[r2SCAN] hcp scandium, (10-10) biaxial strain, ε∥ = +2.25%, ε⊥ = 0: lowest zone-center optical phonon frequency (negative if imaginary) = 122.9 cm^-1
[SevenNet-0 (machine-learned potential)] SnGeSi2O8 in Pm, monoclinic: lowest zone-center optical phonon frequency (negative if imaginary) = 142.1 cm^-1
[EAM (force field)] Co3Ag2Cu in P3m1, trigonal: lowest zone-center optical phonon frequency (negative if imaginary) = 23.16 cm^-1
[Stillinger-Weber (force field)] Cd5SeTe4 in Imm2, orthorhombic: lowest zone-center optical phonon frequency (negative if imaginary) = 46.69 cm^-1
[MACE-MPA-0+D3(BJ) (machine-learned potential)] HfZrO3Se in Pmm2, orthorhombic: lowest zone-center optical phonon frequency (negative if imaginary) = 73.22 cm^-1
[vdW-DF-cx] fluorite-type cobalt disilicide: lowest zone-center optical phonon frequency (negative if imaginary) = 342.7 cm^-1
[rVV10] Pb2BiTaO6 in Pmm2, orthorhombic: lowest zone-center optical phonon frequency (negative if imaginary) = -127.1 cm^-1
[rigid-ion Morse (force field)] Ba2SnTiO6 in Pmm2, orthorhombic (remark: doubtful): lowest zone-center optical phonon frequency (negative if imaginary) = 109.5 cm^-1
[PBEsol] LaTeCl in P4/nmm, tetragonal, -2.4% [110] uniaxial strain: lowest zone-center optical phonon frequency (negative if imaginary) = 60.98 cm^-1
[PET-OMat-S (machine-learned potential)] TaNb4P5 in Amm2, orthorhombic: lowest zone-center optical phonon frequency (negative if imaginary) = 68.79 cm^-1
[PET-OMat-S (machine-learned potential)] CdZnSSe in P3m1, trigonal, biaxial ε∥ = -1%, (0001) plane: lowest zone-center optical phonon frequency (negative if imaginary) = 46.59 cm^-1
[PET-MAD-S 1.6 (machine-learned potential)] Nb2AlC MAX phase in P63/mmc, at 3 GPa: lowest zone-center optical phonon frequency (negative if imaginary) = 88.56 cm^-1
[r2SCAN] As2GaAlN4 in P3m1, trigonal: lowest zone-center optical phonon frequency (negative if imaginary) = -27.30 cm^-1
[r2SCAN] InGa2AlAs4 in P-4m2, tetragonal: lowest zone-center optical phonon frequency (negative if imaginary) = 53.65 cm^-1
[PBE+D3(BJ)] MgZnCl4 in P2/m, monoclinic, lattice parameters set to CdZnCl4 values: lowest zone-center optical phonon frequency (negative if imaginary) = 85.74 cm^-1, mean electronic dielectric constant ε∞ = 3.108, polarization-averaged long-wavelength refractive index = 1.763
[GFN1-xTB (tight binding)] W2MoTaS8 in P-6m2, hexagonal: lowest zone-center optical phonon frequency (negative if imaginary) = 12.88 cm^-1